First-principles data

Formula & System & Functional & Remark & Areal density of contacts from the film's Zr to the electrode's Ti [per nm²] & Shortest length of contacts from the film's Zr to the electrode's Ti [Å] & Mean length of contacts from the film's Zr to the electrode's Ti [Å] \\
\hline
ferroelectric o-phase (Pca21) ZrO2 (001) layer between two grounded Ti-terminated TiN (111) contacts & 8 cation planes thick, rock-salt TiN strained to fit the film, abrupt single-domain model, polarization counted from cubic fluorite, with 1/2 N added for each outermost cation at its top interface, polarized toward the top interface, at the interface that the polarization points toward & r2SCAN+rVV10 & not checked against measurements; the film reconstructed here & 22.5 & 2.87 & 3.28 \\